Formula; Case; Theory; Remark; ¹⁷O quadrupole coupling C_Q (eQV_zz/h) [MHz]
amorphous Ga2O3 (a-Ga2O3); "O atom (bonded to 3 Ga; 3.99 Å from the defect) at interstitial H (charge +1; as a hydroxyl; nearest metals Ga at 2.4 Å, Ga at 2.5 Å, Ga at 2.7 Å, Ga at 3.0 Å and Ga at 3.5 Å)"; LAK on r2SCAN geometries; "such values missed their lab check; a learned potential made the glass; includes a lasting rearrangement of the glass"; 5.11